{"formula": "HfCo2Zn", "sg": "P4/mmm", "xc": "r²SCAN", "computed band gap with SOC [eV]": 0.00}